Calculated properties

Compound; Space group; Functional; Computed band gap [eV]
Hf₈Co₂MgAg; I4/mmm, No. 139; PBEsol+SOC; 0.00